Computed values

Cd₃HgSeS₂Te (space group Cm, monoclinic) by DFT (LDA) -> volume 26.6 Å³ per atom
Rb3NbSeTe3 (space group R3m) by GW (G0W0@r2SCAN) -> calculated band gap 2.65 eV